Simulation summary

Calculations on orthorhombic SrLaAgSe<sub>3</sub> [Cmcm] with r²SCAN+rVV10 yield a volume of 27.2 Å³/atom.
With r²SCAN+rVV10, we obtain for orthorhombic LaPrI<sub>6</sub> [Amm2] a volume of 38.7 Å³/atom.